Computed values

| Compound | System | Functional | Remark | Result |
|---|---|---|---|---|
| the gas-phase ligand exchange TiBr4 + SiH2Cl2 → TiHBr3 + SiHBrCl2 | - | ωB97X-D3(BJ) | - | transition-state entropy at 298 K and 1 bar (relative to the separated reactants, singlet path) -161.3 J/(mol K); zero-point contribution to the transition-state enthalpy (relative to the separated reactants, singlet path) 3.7 kJ/mol |
| gas-phase ligand exchange Ru(dmpd)2 + AlH3 → RuH(dmpd) + AlH2(dmpd) | dmpd: 2,4-dimethylpentadienyl | ωB97X-D3(BJ) | - | singlet TS entropy with respect to the isolated reactants (step 1 of 2, 298 K, 1 bar) -152.9 J/(mol K); ΔZPVE (TS minus isolated reactants, singlet PES, step 1 of 2) 6.8 kJ mol⁻¹ |
| the gas-phase ligand exchange RhCl3 + BH3 → RhHCl2 + BH2Cl | - | ωB97X-D3(BJ) | a ground state's spin is unsure | singlet TS entropy with respect to the isolated reactants (step 2 of 2, 298 K, 1 bar) -164.8 J/(mol K); ΔZPVE (TS minus isolated reactants, singlet PES, step 2 of 2) 12.6 kJ mol⁻¹ |
| ligand redistribution TaF5(g) + Al(CH3)3(g) → Ta(CH3)F4(g) + Al(CH3)2F(g) | - | ωB97X-D3(BJ) | - | singlet TS entropy with respect to the isolated reactants (step 2 of 2, 298 K, 1 bar) -180.5 J/(mol K); ΔZPVE (TS minus isolated reactants, singlet PES, step 2 of 2) 7.4 kJ mol⁻¹ |
| gas-phase ligand exchange Mo(CH2CHCH2)Cp(CO)2 + AlH3 → MoHCp(CO)2 + AlH2(CH2CHCH2) | - | ωB97X-D3(BJ) | - | singlet TS entropy with respect to the isolated reactants (step 1 of 2, 298 K, 1 bar) -152.5 J/(mol K); ΔZPVE (TS minus isolated reactants, singlet PES, step 1 of 2) 6.2 kJ mol⁻¹ |
| gas-phase silylation Ir(Me-amd)(CO)2 + SiH4 → Ir(SiH3)(CO)2 + HMe-amd | HMe-amd: N,N'-dimethylacetamidine, Me-amd: N,N'-dimethylacetamidinate | ωB97X-D3(BJ) | - | singlet TS entropy with respect to the isolated reactants (step 1 of 2, 298 K, 1 bar) -149.5 J/(mol K); ΔZPVE (TS minus isolated reactants, singlet PES, step 1 of 2) 4.0 kJ mol⁻¹ |
| gas-phase reaction HN(CH3)2 + SiCl(OSiH3)3 → HCl + Si(OSiH3)3(N(CH3)2) | second reactant: a molecular model of a chloride; surface modeled: silica | ωB97X-D3(BJ) | - | singlet TS entropy with respect to the isolated reactants (step 2 of 2, 298 K, 1 bar) -186.0 J/(mol K); ΔZPVE (TS minus isolated reactants, singlet PES, step 2 of 2) -7.4 kJ mol⁻¹ |
| ligand redistribution Co(CH2CHCH2)(CO)3(g) + BH3(g) → CoH(CO)3(g) + BH2CH2CHCH2(g) | - | ωB97X-D3(BJ) | - | singlet TS entropy with respect to the isolated reactants (step 1 of 2, 298 K, 1 bar) -153.8 J/(mol K); ΔZPVE (TS minus isolated reactants, singlet PES, step 1 of 2) 11.0 kJ mol⁻¹ |
| the gas-phase reaction Hf(CH3O)3Cp + HOSiH2OSiH2OH → Hf(OSiH2OSiH2OH)(CH3O)3 + CpH | path: direct proton transfer from the second OH; second reactant: a molecular model of a pair of neighbouring silanols; surface modeled: silica | ωB97X-D3(BJ) | - | singlet TS entropy with respect to the isolated reactants (step 1 of 2, 298 K, 1 bar) -229.7 J/(mol K); ΔZPVE (TS minus isolated reactants, singlet PES, step 1 of 2) -6.8 kJ mol⁻¹ |
| gas-phase silylation Pt(acac)2 + SiH4 → Pt(SiH3)(acac) + Hacac | Hacac: acetylacetone (enol), acac: acetylacetonate | ωB97X-D3(BJ) | - | singlet TS entropy with respect to the isolated reactants (step 1 of 2, 298 K, 1 bar) -110.3 J/(mol K); ΔZPVE (TS minus isolated reactants, singlet PES, step 1 of 2) 0.1 kJ mol⁻¹ |
| gas-phase reaction HfCp2Cl2 + SiH(OSiH3)3 → HfHCp2Cl + SiCl(OSiH3)3 | second reactant: a molecular model of a hydride; surface modeled: silica | ωB97X-D3(BJ) | - | transition-state entropy at 298 K and 1 bar (relative to the separated reactants, singlet path) -208.0 J/(mol K); zero-point contribution to the transition-state enthalpy (relative to the separated reactants, singlet path) 2.3 kJ/mol |
| ligand redistribution BBr3(g) + AlCl3(g) → BBr2Cl(g) + AlBrCl2(g) | - | ωB97X-D3(BJ) | - | singlet TS entropy with respect to the isolated reactants (step 1 of 2, 298 K, 1 bar) -162.0 J/(mol K); ΔZPVE (TS minus isolated reactants, singlet PES, step 1 of 2) 0.8 kJ mol⁻¹ |
| gas-phase reaction Al(CH3CH(CH3)O)(CH3)2 + SiH(OSiH3)3 → Al(Si(OSiH3)3)(CH3)2 + CH3CH(CH3)OH | second reactant: a molecular model of a hydride; surface modeled: silica | ωB97X-D3(BJ) | another of the model's groups binds in the highest saddle, which may lie too low | singlet TS entropy with respect to the isolated reactants (step 1 of 2, 298 K, 1 bar) -223.3 J/(mol K); ΔZPVE (TS minus isolated reactants, singlet PES, step 1 of 2) -0.1 kJ mol⁻¹ |
| gas-phase ligand exchange Ru(EtCp)2 + AlCl3 → Ru(EtCp)Cl + Al(EtCp)Cl2 | - | ωB97X-D3(BJ) | - | singlet TS entropy with respect to the isolated reactants (step 1 of 2, 298 K, 1 bar) -179.5 J/(mol K); ΔZPVE (TS minus isolated reactants, singlet PES, step 1 of 2) 0.3 kJ mol⁻¹ |
| ligand redistribution Rh(CH2CHCH2)3(g) + AlCl3(g) → Rh(CH2CHCH2)2Cl(g) + Al(CH2CHCH2)Cl2(g) | - | ωB97X-D3(BJ) | - | singlet TS entropy with respect to the isolated reactants (step 1 of 2, 298 K, 1 bar) -189.1 J/(mol K); ΔZPVE (TS minus isolated reactants, singlet PES, step 1 of 2) 5.0 kJ mol⁻¹ |
| ligand redistribution WF6(g) + BCl3(g) → WClF5(g) + BCl2F(g) | - | ωB97X-D3(BJ) | - | singlet TS entropy with respect to the isolated reactants (step 2 of 2, 298 K, 1 bar) -157.5 J/(mol K); ΔZPVE (TS minus isolated reactants, singlet PES, step 2 of 2) 4.0 kJ mol⁻¹ |
| ligand redistribution BBr3(g) + AlH3(g) → BHBr2(g) + AlH2Br(g) | - | ωB97X-D3(BJ) | - | singlet TS entropy with respect to the isolated reactants (step 2 of 2, 298 K, 1 bar) -132.5 J/(mol K); ΔZPVE (TS minus isolated reactants, singlet PES, step 2 of 2) 13.8 kJ mol⁻¹ |
| ligand redistribution Ti(CH3)Cl3(g) + AlH3(g) → TiHCl3(g) + AlH2(CH3)(g) | - | ωB97X-D3(BJ) | - | singlet TS entropy with respect to the isolated reactants (step 1 of 2, 298 K, 1 bar) -149.5 J/(mol K); ΔZPVE (TS minus isolated reactants, singlet PES, step 1 of 2) 11.9 kJ mol⁻¹ |
| ligand redistribution TiBr4(g) + BCl3(g) → TiBr3Cl(g) + BBrCl2(g) | - | ωB97X-D3(BJ) | - | singlet TS entropy with respect to the isolated reactants (step 2 of 2, 298 K, 1 bar) -156.3 J/(mol K); ΔZPVE (TS minus isolated reactants, singlet PES, step 2 of 2) -0.1 kJ mol⁻¹ |
| gas-phase ligand exchange Ni(CH2CHCH2)Cp + Al(CH3)3 → Ni(CH3)Cp + Al(CH2CHCH2)(CH3)2 | - | ωB97X-D3(BJ) | spin-contaminated | singlet TS entropy with respect to the isolated reactants (step 1 of 2, 298 K, 1 bar) -181.9 J/(mol K); ΔZPVE (TS minus isolated reactants, singlet PES, step 1 of 2) 2.1 kJ mol⁻¹ |
| gas-phase reaction HfCpCl3 + SiH3OSiOSiH3 → Hf(SiCl(OSiH3)2)CpCl2 | second reactant: a molecular model of a twofold Si, which is a silylene; surface modeled: silica | ωB97X-D3(BJ) | another of the model's groups binds in the highest saddle, which may lie too low | singlet TS entropy with respect to the isolated reactants (step 2 of 2, 298 K, 1 bar) -207.5 J/(mol K); ΔZPVE (TS minus isolated reactants, singlet PES, step 2 of 2) 5.5 kJ mol⁻¹ |
| gas-phase reaction RuO4 + Si(NH2)(OSiH3)3 → RuO3(OSi(OSiH3)3)(NH2) | second reactant: a molecular model of an amino group on oxide; surface modeled: silicon oxynitride | ωB97X-D3(BJ) (ωB97X-V for some structures) | - | singlet TS entropy with respect to the isolated reactants (step 2 of 2, 298 K, 1 bar) -203.4 J/(mol K); ΔZPVE (TS minus isolated reactants, singlet PES, step 2 of 2) 7.0 kJ mol⁻¹ |
| O-atom transfer WOF4(g) + CO(g) → WF4(g) + CO2(g) | - | ωB97X-D3(BJ) | - | transition-state entropy at 298 K and 1 bar (relative to the separated reactants, singlet path) -150.3 J/(mol K); zero-point contribution to the transition-state enthalpy (relative to the separated reactants, singlet path) 6.1 kJ/mol |
| gas-phase reaction SiCl(CH3)3 + Si(NH2)4 → Si(CH3)3(NH2) + SiCl(NH2)3 | second reactant: a molecular model of an amino group; surface modeled: silicon nitride | ωB97X-D3(BJ) | - | singlet TS entropy with respect to the isolated reactants (step 1 of 2, 298 K, 1 bar) -175.6 J/(mol K); ΔZPVE (TS minus isolated reactants, singlet PES, step 1 of 2) 8.9 kJ mol⁻¹ |